First-principles data

Task: estimate the r²SCAN result for orthorhombic tricopper germanide.
Answer: ΔH_f 0.0 eV per atom

Q: What does r2SCAN+rVV10 give for CoYSi₂ (Cmcm)?
A: The ΔH_f is -0.8 eV per atom.

Q: What does r²SCAN give for AlLuGd₂S₆ (P2₁/c)?
A: The ΔH_f is -2.0 eV per atom.

Task: estimate the r2SCAN+rVV10 result for HfSeS (P3m1).
Answer: ΔH_f -1.7 eV per atom

Task: estimate the HSE result for MgAgF₃ (R3̄c).
Answer: ΔH_f -2.7 eV per atom

Task: estimate the r2SCAN+D4 result for C₂H₃O₂Cl (P2₁).
Answer: ΔH_f -0.4 eV per atom

Q: What does GGA-PBEsol give for LaPt2Al2 (I4/mmm)?
A: The ΔH_f is -1.1 eV per atom.

Task: estimate the GGA-PBEsol result for CaLiC₂N (Cm).
Answer: ΔH_f -0.4 eV per atom

Task: estimate the r²SCAN result for MnMg₂CaH₈ (P3̄m1).
Answer: ΔH_f -0.3 eV per atom

Task: estimate the r2SCAN+D4 result for polonium(IV) oxide (PoO₂) (P3̄m1).
Answer: ΔH_f -0.8 eV per atom
Experimentally, PoO2 (Fm-3m) has a formation enthalpy of -60 kcal/mol, or -0.867 eV/atom (298 K).

Q: What does r²SCAN give for FeU₂P₂ (P6₃/mmc)?
A: The ΔH_f is -0.9 eV per atom.

Task: estimate the r2SCAN+rVV10 result for bromine(I) fluoride (BrF) (Cc).
Answer: ΔH_f -0.5 eV per atom

Q: What does r2SCAN+rVV10 give for TiMnBr₄ (P3̄m1)?
A: The ΔH_f is -1.3 eV per atom.

Q: What does vdW-DF3-opt2 give for DyLiS₂ (P6₃mc)?
A: The ΔH_f is -1.9 eV per atom.

Task: estimate the r²SCAN result for wurtzite-kesterite ZnAg₂SiS₄.
Answer: ΔH_f -0.6 eV per atom

Q: What does r2SCAN+U give for Fe₅Mn₂O₁₂ (R3̄)?
A: The ΔH_f is -1.6 eV per atom.

Q: What does r2SCAN+rVV10 give for rubidium tin triiodide (RbSnI₃) (P2₁3)?
A: The ΔH_f is -1.0 eV per atom.

Q: What does r²SCAN give for BiMgLa (I4/mmm)?
A: The ΔH_f is -0.8 eV per atom.

Task: estimate the r2SCAN+U+rVV10 result for FeBrCl2 (Pnnm).
Answer: ΔH_f -0.9 eV per atom

Q: What does GGA-PBE give for LuPbKF₆ (P31c)?
A: The ΔH_f is -3.2 eV per atom.

Task: estimate the HSE result for AlHo₇Ba₁₂O₂₄ (P1̄).
Answer: ΔH_f -3.1 eV per atom

Q: What does r²SCAN give for GaIr₄Ni₂W (P4/mmm)?
A: The ΔH_f is -0.3 eV per atom.

Task: estimate the r2SCAN+rVV10 result for BaMgHgP2 (P3m1).
Answer: ΔH_f -0.8 eV per atom

Q: What does r²SCAN give for MnRu₂Ge (Cmcm)?
A: The ΔH_f is -0.3 eV per atom.

Q: What does GGA-PBE give for LaAu2In (Cmcm)?
A: The ΔH_f is -0.7 eV per atom.

Task: estimate the r2SCAN+rVV10 result for Sn₂IrRhTi₂ (P2₁/m) (no spin).
Answer: ΔH_f -0.5 eV per atom

Task: estimate the r2SCAN+rVV10 result for RbNaPtSe2 (Cmc21).
Answer: ΔH_f -1.0 eV per atom

Task: estimate the r²SCAN result for Mn₂Th₂Ge₂C (P4₂/nmc).
Answer: ΔH_f -0.4 eV per atom

Task: estimate the GGA-PBE result for H2Si2O3 (I213).
Answer: ΔH_f -1.8 eV per atom

Task: estimate the r²SCAN result for Hg₇MnO₂ (C2/m).
Answer: ΔH_f -0.6 eV per atom

Task: estimate the HSE result for CdTlO₂Cl (C2/m).
Answer: ΔH_f -0.9 eV per atom

Q: What does GGA-PBE give for Ni₄TaP₂ (P4₂/mnm)?
A: The ΔH_f is -0.6 eV per atom.